DFT results

Crystal	Symmetry	System	Functional	γ_surf [J m-2]
Ca3PI3	I4132, No. 214	(100) slab	r²SCAN	0.29